First-principles data

Task: estimate the r2SCAN ΔSCF on r2SCAN+rVV10 geometries result for a surface W atom (bonded to 10 W, and to Se of the adsorbate; level with the adsorbate-free surface's top heavy atom; one of 3 alike) beside reacted H2Se (split into Se (on W) and 2 × H (on W)) on clean (110) surface of tungsten (coverage 0.88 per nm²) (remark: its lab check passed, but had no case like this; other products may be lower).
Answer: core-level W 4f7/2 binding energy (from the Fermi level, calibrated to one measured line) 31.25 eV, core-level W 4f7/2 binding-energy shift (relative to the substrate's own line) -0.14 eV, initial-state part of the W 4f7/2 shift (relative to the substrate's own line) 0.00 eV and final-state (screening) part of the W 4f7/2 shift (relative to the substrate's own line) -0.14 eV